Calculated properties

| Crystal | Symmetry | Case | Method | Remark | Specific surface energy [J/m²] |
|---|---|---|---|---|---|
| Be3N2 | #194 | (10-10) slab, 7.4 Å thick layer | N12-SX | doubtful: it includes the strain energy of another functional's geometry | 1.84 |
| MgAg2TeSe4 | #74 | (110) slab, 13.9 Å thick layer | DFT (PBEsol) | - | 0.33 |
| Mn2Rh3Sb | #164 | (11-20) slab, 8.7 Å thick layer | DFT (PBEsol) | - | 1.59 |
| Ti3CN2 | #129 | (100) slab, 7.5 Å thick layer | MACE-MPA-0 (machine-learned potential) | - | 2.88 |
| AgTeI | C2/m | (100) surface, 10.9 Å film | DFT (PBEsol) | - | 0.15 |
| Sc5Ir4Pd | P4/mmm | (110) surface, 8.9 Å film | DFT (PBEsol) | - | 1.94 |
| Cu2Zn3 | #43 | (010) slab, 9.2 Å thick layer | PET-OMat-S (machine-learned potential) | - | 1.17 |
| Pd3In2Sb | #63 | (100) slab, 12.2 Å thick layer | DFT (r2SCAN) | - | 1.07 |
| hexagonal Na3P | #194 | (10-10) slab, 8.5 Å thick layer | DFT (r2SCAN) | - | 0.86 |
| SrCo2Ga5 | #71 | (100) slab, 4.0 Å thick layer | MACE-MPA-0 (machine-learned potential) | - | 0.95 |
| Sc2Se3 | #11 | (010) slab, 7.6 Å thick layer | DFT (r2SCAN) | - | 0.67 |
| KTaO3 | #148 | (11-20) slab, 8.1 Å thick layer | MACE-MPA-0 (machine-learned potential) | - | 0.44 |
| Au3InGaSb | #11 | (001) slab, 8.1 Å thick layer | MACE-MPA-0 (machine-learned potential) | - | 0.46 |
| V2Mo | #139 | (110) slab, 12.8 Å thick layer | SevenNet-0 (machine-learned potential) | - | 2.98 |
| TiNiGa | #189 | (10-10) slab, 17.4 Å thick layer | DFT (r2SCAN) | - | 2.37 |
| CuZn2Al | #139 | (100) slab, 5.6 Å thick layer | rev-vdW-DF2 | doubtful: it includes the strain energy of another functional's geometry | 1.16 |